monoclinic KGdW2O8 by r²SCAN => number of electrons in occupied 3p states per K atom 6.0, K 3p-band center vs. VBM (occupied states) -11.01 eV, number of electrons in occupied 5d states per Gd atom 1.1, Gd 5d-band center vs. VBM (occupied states) -2.94 eV, number of electrons in occupied 4f states per Gd atom 7.1, Gd 4f-band center vs. VBM (occupied states) -2.14 eV
CsRbMgPb (P21/m) by r²SCAN => number of electrons in occupied 5p states per Cs atom 6.0, Cs 5p-band center vs. VBM (occupied states) -10.09 eV, number of electrons in occupied 4p states per Rb atom 6.0, Rb 4p-band center vs. VBM (occupied states) -12.60 eV, number of electrons in occupied 6s states per Pb atom 1.8, Pb 6s-band center vs. VBM (occupied states) -7.77 eV
La2Pd3Sb (P63/mmc) by r²SCAN => number of electrons in occupied 5d states per La atom 1.9, centroid of the occupied La 5d PDOS (EF = 0) -2.56 eV, number of electrons in occupied 4f states per La atom 0.2, centroid of the occupied La 4f PDOS (EF = 0) -1.97 eV, number of electrons in occupied 4d states per Pd atom 9.3, centroid of the occupied Pd 4d PDOS (EF = 0) -2.93 eV
Ag4SbSe5 (I4/m) by r²SCAN => number of electrons in occupied 4d states per Ag atom 9.7, centroid of the occupied Ag 4d PDOS (EF = 0) -3.95 eV, number of electrons in occupied 5s states per Sb atom 1.8, centroid of the occupied Sb 5s PDOS (EF = 0) -9.22 eV, number of electrons in occupied 5p states per Sb atom 2.5, number of electrons in occupied 4p states per Se atom 4.6
Al11O15N (P1) by r²SCAN => number of electrons in occupied 3p states per Al atom 0.7, Al 3p-band center vs. VBM (occupied states) -4.56 eV, number of electrons in occupied 2p states per O atom 5.2, O 2p-band center vs. VBM (occupied states) -3.65 eV, number of electrons in occupied 2p states per N atom 4.7, N 2p-band center vs. VBM (occupied states) -1.21 eV
MnPt15Zn4 (P4/mmm) by r²SCAN => number of electrons in occupied 3d states per Mn atom 5.5, centroid of the occupied Mn 3d PDOS (EF = 0) -2.90 eV, number of electrons in occupied 5d states per Pt atom 9.0, centroid of the occupied Pt 5d PDOS (EF = 0) -3.39 eV, number of electrons in occupied 3d states per Zn atom 10, centroid of the occupied Zn 3d PDOS (EF = 0) -7.14 eV
Tl6MnNbS8 (P-43m) by r²SCAN+rVV10 => number of electrons in occupied 3p states per S atom 4.5, S 3p-band center vs. VBM (occupied states) -3.14 eV
BaYPd2Al4 (Amm2) by r²SCAN => number of electrons in occupied 5p states per Ba atom 5.9, centroid of the occupied Ba 5p PDOS (EF = 0) -13.47 eV, number of electrons in occupied 4d states per Y atom 1.9, centroid of the occupied Y 4d PDOS (EF = 0) -1.92 eV, number of electrons in occupied 4d states per Pd atom 9.3, centroid of the occupied Pd 4d PDOS (EF = 0) -3.96 eV